formula & space group & case & theory & remark & result \\
\hline
orthorhombic Ca2CoNiN2 & Pmmm, no. 47 & neutral V_N (next to 2 Ni), 24-atom cell, from the pure elements & MACE-MPA-0 (machine-learned potential) & - & ΔE_f 2.85 eV \\
rhombohedral BiTlF6 & R-3, no. 148 & Pb_Bi, 1 in 4 & DD-RSH-CAM & doubtful & calculated maximum gap around the Fermi energy 2.864 eV \\
rhombohedral Sc4Co2Cu & R-3m, no. 166 & (0001) surface plane, 14.1 Å film & r2SCAN & - & surface energy per unit area 1.12 J m-2 \\
trigonal CaMgIn & P31m, no. 157 & - & HSEsol & - & DOS near E_F (about ±0.4 eV) 0.476 states/eV per atom \\
monoclinic Al3In2GaSe6 & Cm, no. 8 & - & PET-OMAD-S+D3(BJ) (machine-learned potential) & - & shear modulus (VRH average) 18.32 GPa; E_Hill 47.00 GPa; largest normal-mode wavenumber at the simulation cell's Brillouin-zone center 387.4 1/cm; energy relative to the composition-weighted average of In5GaSe6 and Al5GaSe6 in their Cm forms -11.03 meV per atom; ν_VRH 0.283 \\
monoclinic PbGe2Br6 & C2/m, no. 12 & 2D form, 1 layer & r2SCAN & - & effective mass of electrons 0.32 m_0 \\
orthorhombic KCuZrSe3 & Cmcm, no. 63 & As_Se (3-fold site), 1 in 18 & LDA & doubtful: it includes the strain energy of another functional's geometry & ΔE_sub 1.74 eV \\
hexagonal Ti6TaAlC4 & P-6m2, no. 187 & neutral Ti_Ta, 48-atom cell & r2SCAN+D3(BJ)-ATM & - & DOS near E_F (about ±0.4 eV) 0.442 states/eV per atom \\
orthorhombic NbPtSi & Pnma, no. 62 & Ir_Pt, 1 in 8 & optB88-vdW & - & DOS near E_F (about ±0.4 eV) 0.552 states/eV per atom \\
rhombohedral Sb10Se3 & R-3m, no. 166 & neutral V_Sb (site 3 of 5), 52-atom cell, Sb-rich & r2SCAN+D3(BJ)-ATM & doubtful: it includes the strain energy of another functional's geometry & ΔE_f 1.93 eV \\
L12 MnNi3 & Pm-3m & Ir substituting for Ni, 1 in 24 & PBEsol & - & DOS near E_F (about ±0.4 eV) 1.101 states/eV per atom; spin polarization near E_F 20.12 %; total spin moment per cell 34.82 μ_B; maximum spin magnetic moment on a single atom 3.038 μ_B \\
orthorhombic TaNbMoP3 & Amm2, no. 38 & Hf_Nb, 1 in 5 & r2SCAN+rVV10 & - & DOS near E_F (about ±0.4 eV) 0.262 states/eV per atom \\
orthorhombic BaMgY2O5 & Immm, no. 71 & - & PBEsol & - & lowest optical phonon frequency at Γ (imaginary shown as negative) 52.64 1/cm; average high-frequency dielectric constant 4.352; static refractive index n(0) averaged over directions 2.086 \\
orthorhombic CuGaSiO4 & I2_12_12_1, no. 24 & Ge_Si, 1 in 4 & r2SCAN & - & length of lattice vector a 6.806 Å; lattice parameter b 6.807 Å; c-axis length 6.905 Å; ⟨d_NN⟩ (dopant site, 4-fold coordination) 1.765 Å; lattice volume change on a per-atom basis 1.678 % \\
Cs3ClBr2 & P-3m1 & (10-10) surface, 13.0 Å film & HSE06 & - & calculated E_g^dir 4.065 eV \\
tetragonal MnAu2Ag & I-4m2, no. 119 & Ni_Ag, 1 in 9 & PBEsol & - & ΔE_sub -0.02 eV \\